Computed values

tetragonal NbO4Y | HSE06 | calculated minimum vertical band gap: 5.638 eV; vs measured: NbO4Y (C2/c): optical gap 4.4 eV (luminescence excitation spectrum)
GaIn2SSe2 [Cm, #8] | HSE06@PBE | calculated minimum vertical band gap: 1.253 eV
ordered Ge1.5Si1.5N4 [P-6, #174], +3.6% equibiaxial strain in (0001) | LDA | calculated minimum vertical band gap: 2.035 eV
Al2B3GaN6 [Cm, #8] | PBE+D3(BJ) | calculated minimum vertical band gap: 2.218 eV